Computed values

tetragonal HgRb₂SnTe₄ (I4̄2m) / r2SCAN+rVV10 / mean phonon frequency ⟨ω⟩ for Rb atoms: 73 cm-1 / mean phonon frequency ⟨ω⟩ for Hg atoms: 56 cm-1 / mean phonon frequency ⟨ω⟩ for Sn atoms: 130 cm-1 / mean phonon frequency ⟨ω⟩ for Te atoms: 90 cm-1
BaSmCuS3 (Cmcm) / r²SCAN / minimum Cu–S interatomic distance: 2.33 angstrom / minimum Sm–S interatomic distance: 2.76 angstrom / minimum Ba–S interatomic distance: 3.15 angstrom
Ba2(O2)F2 (C2/m) / HSE06 / electronic contribution to the dielectric constant: 2.59 / optical refractive index: 1.61 / Δn: 0.068 / reflectivity below the band gap: 0.055 / electronic part of the polarisability (α_el): 9.35 Å³ per formula unit
monoclinic Hf₃O₈Sn (P2) / r²SCAN (remark: signs depend on the cell's orientation) / Pockels tensor component r41: -0.20 pm/V / Pockels tensor component r52: -0.12 pm/V
Cu4SnP10 (R3m), at 600 K / r²SCAN / median MFP of heat-carrying phonons: 3.8 nm / median group velocity of heat-carrying phonons: 2.0 km/s / median heat-carrier lifetime: 2.2 ps
cubic MoVW₂ (F4̄3m) / PBEsol + SOC / critical temperature for superconductivity with Coulomb parameter μ* = 0.10: 0.00 K / critical temperature for superconductivity with Coulomb parameter μ* = 0.16: 0.00 K
monoclinic HgS₂Zn (Cm) / r2SCAN + SOC (remark: The undoped crystal's own electrons and holes change the coefficient by 10 μV/K or more up to 10¹⁸ per cm³ at 900 K, and the second set's often at heavier doping and lower temperature too. Those values hang on the gap, and on giving electrons and holes the same relaxation time. r2SCAN usually makes a gap too narrow. HSE06 gives these bands a gap of 1.52 eV) / intrinsic electrical conductivity divided by the relaxation time at 600 K: 0.00069 ×10¹⁸ per Ω m s / intrinsic electrical conductivity divided by the relaxation time at 900 K: 0.024 ×10¹⁸ per Ω m s
cubic AlCoRuTi (F4̄3m) / r2SCAN + SOC (remark: The undoped crystal's own electrons and holes change the coefficient by 10 μV/K or more up to 10¹⁹ per cm³ at 300 K, up to 10²⁰ at 600 K and up to 10²⁰ at 900 K, and the second set's often at heavier doping and lower temperature too. Those values hang on the gap, and on giving electrons and holes the same relaxation time. HSE06 gives these bands a gap of 0.80 eV) / intrinsic Seebeck coefficient at room temperature: -12 μV/K / intrinsic Seebeck coefficient at 600 K: 3 μV/K / intrinsic Seebeck coefficient at 900 K: 13 μV/K
gamma′-gallium(II) selenide / r2SCAN and r2SCAN+rVV10 / maximum polar LO phonon wavenumber: 253 cm-1
rhombohedral MgO₁₂S₃Sn (R3c) / r²SCAN (remark: has imaginary modes; without LO-TO splitting) / highest-frequency Γ mode without LO–TO splitting: 1382 cm-1
TeOF2 (P21) / r²SCAN / longitudinal piezoelectric e constant maximised over direction: 0.45 C/m2 / max. longitudinal piezo voltage constant g: 330 mV m/N / largest squared thickness coupling factor: 7.6 % / highest electromechanical coupling k² in the thickness-shear mode: 27.6 % / thin-film piezo coefficient e31f (max.): 0.90 C/m2 / maximum piezoelectric energy-harvesting figure of merit (FOM): 6.4 GPa
monoclinic N₆Sc₅Y (C2/m), mobile holes (h⁺) / r2SCAN + SOC (remark: The undoped crystal's own electrons and holes change the coefficient by 10 μV/K or more up to 10¹⁹ per cm³ at 600 K and up to 10²⁰ at 900 K, and the second set's often at heavier doping and lower temperature too. Those values, of which some even have their sign reversed, hang on the gap, and on giving electrons and holes the same relaxation time. r2SCAN usually makes a gap too narrow. HSE06 gives these bands a gap of 0.94 eV) / thermoelectric power (TEP) at 900 K with doping of 1e+18 per cubic centimetre: -83 μV/K / thermoelectric power (TEP) at 900 K with doping of 1e+19 per cubic centimetre: 71 μV/K / thermoelectric power (TEP) at 900 K with doping of 1e+20 per cubic centimetre: 247 μV/K / thermoelectric power (TEP) at 900 K with doping of 1e+21 per cubic centimetre: 103 μV/K